First-principles data

AuAlTe2(010) in Ibam, outermost layer Te, subsurface AuAl by r2SCAN+rVV10 -> outward relaxation of surface Te atoms relative to the slab center 0.03 Å
DyPd2Ga in Pnma, (001) surface, ending in DyGa over 2 Pd by r²SCAN -> surface energy σ 1.42 J/m2